[PBEsol ΔSCF on r2SCAN+rVV10 geometries] Ru(0001)-(2×2) with 0.25 ML of O in hcp sites, C atom (in CH3Ga; bonded to 3 H and Ga) of reacted GaMe3 (split into CH3Ga (on Ru) and 2 × CH3 (on Ru)), coverage = 0.99/nm2 (remark: its lab check passed, but had no case like this; other products may be lower): C 1s core-level binding energy relative to EF (calibrated against one experimental peak) = 283.76 eV
[PBEsol ΔSCF on r2SCAN+rVV10 geometries] α-cristobalite SiO2(101) with 4.9 single silanols per nm², C atom (in C6H20HfLaN3O2; bonded to 3 H, N and La) of the adsorbed product of the step La-O-H* + Hf(NMe2)4 → La-O-Hf(NMe2)3* + HNMe2 (earlier: LaCp3 binds at O-H and loses Cp as CpH, then H2O replaces the grafted group's Cp with OH, releasing CpH (twice)), coverage 0.61 per nm² (remark: its lab check passed, but had no case like this; the product may have lower forms; less sure, as electrons probably drifted into a level that the hole pulls down): BE(C 1s) relative to E_vac of the surface prior to adsorption (single-line experimental calibration) = 291.65 eV
[RPBE ΔSCF on r2SCAN+rVV10 geometries] Mo(110) (clean surface), C atom (in C12H11Mo; bonded to H and 2 C, and to 2 Mo of the surface) of reacted Mo(C6H6)2 (split into C12H11Mo (on Mo) and H (on Mo)), coverage = 0.89/nm2 (remark: its lab check passed, but had no case like this; other products may be lower): C 1s core-level binding energy relative to EF (calibrated against one experimental peak) = 284.46 eV
[PBEsol ΔSCF on r2SCAN+rVV10 geometries] hydroxylated α-Al2O3(0001) surface with 15.3 bridging OH groups per nm², C atom (in C3H8HfN; bonded to 3 H and N) of the adsorbed product of the step O-H* + (O)2Hf(NEtMe)2* → (O)3Hf(NEtMe)* + HNEtMe (earlier: Hf(NEtMe)4 binds at O-H and loses NEtMe as HNEtMe, then the grafted group loses NEtMe as HNEtMe to another O-H), coverage = 0.73/nm2 (remark: its lab check passed, but had no case like this; the product may have lower forms): BE(C 1s) relative to E_vac of the surface prior to adsorption (single-line experimental calibration) = 289.74 eV
[PBEsol ΔSCF on r2SCAN+rVV10 geometries] bare Ir(111), C atom (in C8H13Pt; bonded to 3 C) of the adsorbed product of the step Pt(MeCp)Me3 → Pt(MeCp)Me2* + Me*, coverage 0.98 per nm² (remark: its lab check passed, but had no case like this; the product may have lower forms): C 1s core-level binding energy relative to EF (calibrated against one experimental peak) = 283.65 eV
[r2SCAN ΔSCF on r2SCAN+rVV10 geometries] bare (100)-oriented silicon surface with asymmetric dimers in a primitive (2×2) pattern, C atom (in C6H18N3Sn; bonded to 3 H and N; one of 6 alike) of reacted Sn(NMe2)4 (split into C6H18N3Sn (on Si) and C2H6N (on Si)), coverage = 0.85/nm2 (remark: its lab check passed, but had no case like this; other products may be lower): BE(C 1s) relative to E_vac of the surface prior to adsorption (single-line experimental calibration) = 290.84 eV
[PBEsol ΔSCF on r2SCAN+rVV10 geometries] HfO2(-111) (monoclinic, hydroxylated, 2.3 terminal OH nm⁻² + 2.3 bridging OH nm⁻²), C atom (in C7H9Ru; bonded to 2 H and 2 C) of the adsorbed product of the step O-H* + Ru(EtCp)(dmpd) → O-Ru(EtCp)* + Hdmpd (dmpd = 2,4-dimethylpentadienyl), coverage = 0.76/nm2 (remark: its lab check passed, but had no case like this; the product may have lower forms): BE(C 1s) relative to E_vac of the surface prior to adsorption (single-line experimental calibration) = 290.27 eV
[PBEsol ΔSCF on r2SCAN+rVV10 geometries] bare β-Si3N4(0001), C atom (in CH3; bonded to 3 H, and to Si of the surface; one of 2 alike) of reacted AlMe2Cl (split into Al (on N), 2 × CH3 (on Si) and Cl (on Si)), coverage 0.67 per nm² (remark: its lab check passed, but had no case like this; the surface is metastable, as it has a lower form; other products may be lower): BE(C 1s) relative to E_vac of the surface prior to adsorption (single-line experimental calibration) = 289.45 eV
[RPBE ΔSCF on r2SCAN+rVV10 geometries] bare Co(0001), C atom (in CH3; bonded to 3 H, and to 3 Co of the surface; one of 2 alike) of reacted AlMe3 (split into CH3Al (on Co) and 2 × CH3 (on Co)), coverage 1.19 per nm² (remark: its lab check passed, but had no case like this; other products may be lower): C 1s core-level binding energy relative to EF (calibrated against one experimental peak) = 283.96 eV